Calculated properties

wolframite-type O4ScTa in P2/c, no. 13, face: (1 2 -1) by r²SCAN => area fraction of {12−1} facets in the Wulff shape 10 %